compound	space group	theory	result
Bi2Te2O7	C2/m	r²SCAN	Pugh's ratio B/G 1.67; compressional wave velocity 2.97 km s⁻¹; transverse sound velocity 1.71 km s⁻¹; average acoustic velocity 1.90 km s⁻¹; Θ<sub>D</sub> 221 K; minimum lattice contribution to the thermal conductivity 0.54 W/(m K)
InCsP<sub>2</sub>Se<sub>7</sub>	C2, #5	r2SCAN+rVV10	m<sub>e</sub>* (4° from [101]) 0.54 m_e; m<sub>e</sub>* (21° from [10−1]) 1.2 m_e; m<sub>e</sub>*[010] 3.5 m_e
Eu3Ga8	Immm	r²SCAN	bare conduction-electron plasma energy E<sub>p</sub> 3.27 eV; lowest of the three principal unscreened plasma energies 1.87 eV; lowest plasmon energy 13.04 eV; fraction of incident sunlight absorbed by an opaque specimen 45 %; T<sub>vis</sub> of a 10 nm film 22 %; hyperbolic bandwidth 0.00 eV
RbGeAs	R3m, #160	r2SCAN+rVV10 shifted to the HSE06 gap	long-wavelength refractive index 3.11; high-frequency dielectric constant 9.69; index of refraction n for 589 nm light 3.64; optical anisotropy Δn in the long-wavelength limit 0.292; optical anisotropy Δn (589 nm) 1.242; direct absorption onset at α = 1 μm⁻¹ 0.76 eV
HfRu4Zn2Ge	P4/mmm	r²SCAN	bulk modulus K 212 GPa
SnAuTe	P2<sub>1</sub>3, #198	r2SCAN+rVV10	heat of formation -0.2 eV/atom
Pt<sub>2</sub>Ba<sub>3</sub>Sb<sub>4</sub>	C2/m, #12	r2SCAN+rVV10	spectral reflectance R(λ) at 450 nm 44 %; spectral reflectance R(λ) at 550 nm 40 %; spectral reflectance R(λ) at 633 nm 44 %; spectral reflectance R(λ) at 650 nm 44 %
SrCuGaGe2	I-4m2	r²SCAN	real part of the dielectric function at 633 nm 8.6; imaginary part of the dielectric function at 633 nm 22